{"compound": "O6 Sr2 U1 Zn1", "space_group": "Fm-3m, #225", "method": "GGA-PBEsol", "formation energy per atom [eV atom⁻¹]": -2.76}
{"compound": "Mg2 Sb2 Zn1", "space_group": "P3m1, #156", "method": "HSE", "formation energy per atom [eV atom⁻¹]": -0.34}
{"compound": "Nb1 Ru1 Ta2 Zr2", "space_group": "C2/m, #12", "method": "PET-OMat-S (machine-learned potential)", "formation energy per atom [eV atom⁻¹]": -0.23}
{"compound": "calcium acetylide", "space_group": "P42/mnm, #136", "method": "PET-OMat-S (machine-learned potential)", "formation energy per atom [eV atom⁻¹]": -0.03, "observed": "CaC2 (C11, I4/mmm): formation enthalpy = -59.8 kJ/mol, or -0.207 eV/atom (298 K)"}